[DFT-HSE06] SrLi2S2 [#164]: calculated smallest direct gap = 4.855 eV
[PBEsol+U] CdMg3O4 [#160]: electron effective mass = 0.31 electron masses
[DFT-r2SCAN] ZnMoPt6 [#123]: density = 18.43 g/cm³, mean distance to the nearest neighbour = 2.751 Å, lattice constant a = 3.923 Å, lattice constant c = 7.799 Å, mean distance from the Zn site to its 12 nearest neighbours = 2.783 Å
[SevenNet-l3i5 (machine-learned potential)] Co2In3 [P-3m1]: lowest optical phonon at the zone centre (negative if imaginary) = 88.62 cm⁻¹
[DFT-PBEsol] Hf3Ge [#221]: volume = 19.2 Å³ per atom
[PET-OMat-S (machine-learned potential)] HgMg3S2Te2 [#160]: formation energy = -0.88 eV per atom
[GW (G0W0@r2SCAN)] GaAlN2 [#115] (remark: doubtful: the differences between the cells may be largely numerical noise or rounding): calculated band gap = 4.44 eV
[r2SCAN+D3(BJ)] Nb3MoS8 [#160]: density of states within about 0.4 eV of the Fermi level = 0.592 states/eV per atom